First-principles data

| crystal | symmetry | system | functional | remark | result |
|---|---|---|---|---|---|
| a-In–Ga–Zn–O with cation ratio In:Ga:Zn = 1:1:4 | - | Zn atom (bonded to 4 O; 3.86 Å from the defect) at an O vacancy (charge 0; the missing O was bonded to 1 Ga and 3 Zn; nearest metals Zn at 1.5 Å, Ga at 1.6 Å, Zn at 2.2 Å, Zn at 2.6 Å and Zn at 2.8 Å) | HSE06 on r2SCAN geometries | such values missed their lab check; a learned potential made the glass; includes a lasting rearrangement of the glass | QCC C_Q for Zn-67 10.9 MHz |
| organosilicate glass (SiCOH) with two methyl groups to three Si (modelled as Si27C18O45H54) | - | one He atom, at one cell's bottleneck, centred 1.77 Å from the nearest atom of the undisturbed glass, closest contact He to H 2.18 Å | transition-state theory on r2SCAN+rVV10 | not checked against measurements; the glass is a bond-switching model; uncertain by an order of magnitude or more; a real film may be far more permeable | decadic logarithm of the gas permeability coefficient in mol·m⁻¹·s⁻¹·Pa⁻¹ for that cell at infinite dilution and 25 °C -14.3; decadic logarithm of the gas permeability coefficient in mol·m⁻¹·s⁻¹·Pa⁻¹ for that cell at infinite dilution and 200 °C -13.7; decadic logarithm of the gas permeability coefficient in mol·m⁻¹·s⁻¹·Pa⁻¹ for that cell at infinite dilution and 400 °C -13.3 |
| the reaction RuH2(PF3)2* → RuH2(PF3)* + PF3* on Al-terminated RuAl(100) | - | - | rev-vdW-DF2 | this method missed its lab check | barrier height from the adsorbed reactant to the transition state 1.74 eV |
| cubic MgO | Fm-3m, cubic | magnesium divacancy, in its lowest form at each charge | DD-r2SCAN | the supercell may bias an open shell's anisotropy; not checked against measurements | min. slope of formation energy vs. (001) biaxial tensile strain across orientational variants of the defect, q = -2, E_F = VBM -115 meV/%; biaxial strain coefficient of the defect formation energy ((001) plane, tensile positive), highest value over all orientations, charge state -2, Fermi energy at the valence-band edge -94 meV/%; minimum ∂E_form/∂ε over orientations, uniaxial tension along [110] with lateral relaxation, charge state -2, Fermi level at E_v -85 meV/%; formation energy change per unit tensile strain under [110] uniaxial stress, highest value over orientations, q = -2, E_F at the valence band maximum -3 meV/% |
| Ru(CH3C(CH)C(CH2)CH3)(CO)3/Ru(10-11) adsorption system | - | - | rev-vdW-DF2 | some starts fell apart, so it may be short-lived | length of the longest C-C bond within the adsorbed species 1.51 Å; longest intra-adsorbate C-O bond length 1.31 Å |
| attack of aqueous F⁻ that breaks the Si–Si bond of the SiGe cluster model SiH2(OH)-Si(GeH3)3 | - | 3 further explicit waters, etchant at 1 mol/L, associative path | ωB97M-V/C-PCM//B3LYP-D4 | this method missed its lab check | Gibbs free energy of the reactant complex relative to the separated reactants at 25 °C 31.8 kJ/mol; free energy of the Si–F bond-forming transition state TS1 relative to the isolated reactants at 25 °C 36.9 kJ/mol; relative Gibbs energy of intermediate 1 (adduct, 25 °C, separated reactants = 0) 25.8 kJ/mol; free energy of intermediate 2, with the bond cleaved and a new group on the centre, relative to the isolated reactants at 25 °C 1.0 kJ/mol; Gibbs free energy change at 25 °C from the isolated reactants to the third transition state (transfer of hydrogen) 19.0 kJ/mol; free energy of the product complex with respect to the isolated reactants at 25 °C -51.7 kJ/mol |
| amorphous Si3N4 with 4.3 NH2 and 4.3 NH per nm² | - | MoCl5 adsorbed on a full inhibitor layer of 1,2-ethanedithiol (bound by ethanedithiol + NH2* → C2H5S2* + NH3; 3.4 per nm²), 1.16 nm² cell | transition-state theory on optB88-vdW//r2SCAN+rVV10 | not checked against measurements; one patch of a glass that a learned potential made; the reference layer relaxed to a lower form; the slab has a lower form; with estimated vibrations | k_B T² d ln k_des/dT for molecular desorption at 400 °C 1.12 eV; log10 of the rate constant for non-dissociative desorption in s⁻¹ at 250 °C 6.9; log10 of the rate constant for non-dissociative desorption in s⁻¹ at 400 °C 9.3; log10 of the rate constant for non-dissociative desorption in s⁻¹ at 550 °C 10.8 |
| H abstraction from adsorbed cyclo[CH2CH2CH2CH2CH] giving adsorbed cyclo[CH2CH2CH2CHCH] and adsorbed H on Ru/Si-terminated CsCl-type RuSi(110) | - | - | rev-vdW-DF2 | not checked against measurements | reaction energy with each species adsorbed separately -0.19 eV |
| pair of neutral N and Ca atoms in vacuum | - | lowest electronic state found, relative to the separate atoms | scalar-relativistic r2SCAN | not checked against measurements; the basis may hold a barely bound electron too tightly | interaction energy at a separation of 0.5 Å 382.4 eV |
| Sb in place of Cu at a Σ5 symmetric tilt grain boundary in FCC Cu (boundary plane (210), tilt axis [001]) | - | one Sb atom per 0.14 nm² of boundary, pulled along its normal at 0 K with the lateral lattice held, 30-site bicrystal 3.6 Å across at its narrowest with boundaries 12 Å apart, strain counted from the clean bicrystal's length, tension positive | GGA-PBEsol | - | stress along the loading direction at 18% strain 14.1 GPa; stress along the loading direction at 19.5% strain 14.8 GPa; stress along the loading direction at 20.25% strain 15.1 GPa |
| β-Ga2O3 | - | Zn atom occupying a Ga lattice site, charge -1, on the Ga site with 6 O at 1.94 to 2.07 Å | r²SCAN | such values missed their lab check, which had only other elements | Ga 2p binding-energy shift from the defect-free crystal in the initial-state approximation (average of 2 atoms 3.0 Å from the defect center) -0.51 eV; Ga 2p binding-energy shift from the defect-free crystal in the initial-state approximation (average of 2 atoms 3.1 Å from the defect center) -0.46 eV; initial-state Ga 2p core-level binding energy shift relative to the pristine crystal for an atom 3.2 Å from the defect center -0.36 eV; Ga 2p binding-energy shift from the defect-free crystal in the initial-state approximation (average of 4 atoms 3.3 Å from the defect center) -0.43 eV |
| hydrogen adsorption system on fcc rhodium (110) with one adsorbed atom per cell | - | 123 Å² surface cell | r²SCAN | not checked against measurements | k∥-conserving fraction of electron reflection 0.95; fraction of electrons undergoing interband reflection 0.26 |
| zinc-blende GaAs | F-43m | C on Ga's site, charge +1 | r²SCAN | - | isotropic on-site force constant of C 10.4 eV/Å² |
| Si(100)-(2×1) fully terminated by H–Si–Si–NH2 dimers, all oriented the same way along the row | - | reaction N-H* + MgCp2 → N-Mg(C5H5)* + CpH (first ligand exchange), 1.18 nm² cell | HSE06-D3(BJ)//r2SCAN+rVV10 | its k-points omit Γ, so the gap may be too wide | calculated thin-slab E_g including surface states prior to reaction 1.96 eV; highest occupied level of the slab relative to the vacuum level before the reaction -4.84 eV; lowest unoccupied eigenvalue of the slab prior to the step (E_vac = 0) -2.87 eV; calculated band gap of the thin slab at the transition state (surface states included) 1.97 eV; calculated thin-slab band gap including surface states after the reaction and removal of any gaseous product 1.95 eV; top of the slab's occupied states referenced to vacuum after the step once any gaseous product has left -5.18 eV |
| polar-oriented GaN with SiO2 overlayers | - | O atom (bonded to 1 Si at 1.58 Å and 1 Ga at 1.81 Å with an angle of 133°; 2.9 Å from the defect's centre; 3.2 Å into the amorphous SiO2 from the interface at the N face (000-1) of GaN) at interstitial H (charge -1; 4.0 Å into the amorphous SiO2 from the interface at the N face (000-1) of GaN) in a stack | PBEsol ΔSCF on HSE06 geometries | atoms' shifts narrowly missed their lab check; one small model of the interface; atoms move off their sites | final-state term in ΔE_B(O 1s), taking the interior mean of the defect-free amorphous SiO2 as zero -0.63 eV |
| amorphous InGaZnO4 with 6.9 OH per 100 Å² of surface | - | inhibitor layer of aniline (bound by aniline + OH* → C6H6N* + H2O), 1.16 nm² cell, 0.9 molecules per nm² | r2SCAN+rVV10 | one patch of a glass that a learned potential made; sensitive to the site; the slab has a lower form | A_vdW/A_surface, with A_vdW the area covered by the molecules' van der Waals spheres 0.32; maximum opening diameter 7.7 Å; average elevation of the molecules' outermost atoms above the surface 2.1 Å |
| gaseous IrF5I | - | - | r2SCAN-D4//ωB97X-D3(BJ) | the doublet is spin-contaminated, so the true gap may be twice this; strong spin-orbit coupling is left out | energy of the doublet relative to the quartet 40.8 kJ/mol |
| amorphous Al2O3 with 7.2 OH per 100 Å² of surface | - | trimethylaluminium adsorbed on a full inhibitor layer of acetic acid (bound by AcOH + OH* → C2H3O2* + H2O; 5.4 per nm²), 1.11 nm² cell | transition-state theory on optB88-vdW//r2SCAN+rVV10 | not checked against measurements; one patch of a glass that a learned potential made; the reference layer relaxed to a lower form; the slab has a lower form; with estimated vibrations | k_B T² d ln k_des/dT for molecular desorption at 250 °C 1.27 eV; log10 of the rate constant for non-dissociative desorption in s⁻¹ at 150 °C 3.8; log10 of the rate constant for non-dissociative desorption in s⁻¹ at 250 °C 6.7; log10 of the rate constant for non-dissociative desorption in s⁻¹ at 350 °C 8.7 |
| W_S–V_S complex with the vacancy across the layer in free-standing monolayer 2H-WS2 | - | - | rev-vdW-DF2 | not checked against measurements | ΔE_f(D⁰) with bcc W and α-S reservoirs 9.27 eV; zero-charge formation energy in W-rich growth conditions 6.78 eV; zero-charge formation energy in S-rich growth conditions 11.76 eV |
| pristine AlN(10-10) | - | F atom (in CF; bonded to C) of reacted CF2 (split into CF (on Al and N) and F (on Al)), coverage 1.08 per nm² | r2SCAN on r2SCAN+rVV10 geometries | other products may be lower | Q_Bader of F (ground state) -0.67 e; Bader charge on core-ionised F, counting the hole's positive charge 0.03 e; number of electrons gained by the adsorbate on core-hole formation from Bader analysis, which overestimates the charge transfer 0.42 |
| amorphous silicon oxyfluoride (SiOF) whose F atomic fraction is 7% (represented by Si36F8O68) | - | one Xe atom, at one cell's bottleneck, centred 2.28 Å from the nearest atom of the undisturbed glass, closest contact Xe to O 3.02 Å | r2SCAN+rVV10 | not checked against measurements; the glass is a bond-switching model | permeation barrier (highest point on the lowest-barrier path through the glass, relative to the free gas) 0.88 eV; overall diffusion barrier along the optimal minimum-energy path (MEP) through the glass, referenced to the lowest-energy site 1.25 eV; ZPE-corrected minus uncorrected permeation barrier 0.01 eV |
| antipolar orthorhombic Pbca HfO2 | - | clamped to the polar phase's (111) plane at -2% biaxial strain, in its own lowest orientation | LDA | not checked against measurements | calculated band gap E_g 4.29 eV |
| bare Mo(110) | - | reaction Mo(CO)6 → Mo(CO)5* + CO* at a full inhibitor layer of (dimethylamino)trimethylsilane (bound by SiMe3(NMe2) → SiC5H14N* + ½ H2; 2.0 per nm²), 1.54 nm² cell | r2SCAN+rVV10 | not checked against measurements; the inhibitors move aside, over an unknown barrier | reaction energy from the separated reactants to the adsorbed products -4.22 eV |
| C | Fd-3m | Os on C's site, net spin 1 μB at charge +1 and 0 μB at charge 0 | r²SCAN | one charge would lose its carrier to a band | generalized coordinate change ΔQ, charge states +1/0 0.21 amu^½ Å; largest atomic displacement between the +1 and 0 charge states 0.01 Å |